Simulation summary

the gas-phase dissociative electron attachment e⁻ + NH2OH → H2NO + H⁻, parent molecule: hydroxylamine by PBE0-D3(BJ)//ωB97X-D3(BJ) (remark: not checked against measurements) → E<sub>th</sub> (thermochemical, 0 K) 2.37 eV
the gas-phase dissociative electron attachment e⁻ + GaMe2(CH2Ph) → GaMe(CH2Ph) + CH3⁻ by ωB97M-V//ωB97X-D3(BJ) (remark: not checked against measurements) → E<sub>th</sub> (thermochemical, 0 K) 3.14 eV
the gas-phase dissociative ionization e⁻ + GaH3(CO) → GaH3 + CO⁺ + 2 e⁻ by B2GP-PLYP-D3(BJ)//ωB97X-D3(BJ) (remark: not checked against measurements) → E<sub>th</sub> (thermochemical, 0 K) 14.34 eV
gas-phase dissociative electron attachment e⁻ + HfCpBr2 → HfCpBr⁻ + Br by ωB97M-V//ωB97X-D3(BJ) (remark: not checked against measurements) → E<sub>th</sub> (thermochemical, 0 K) 3.78 eV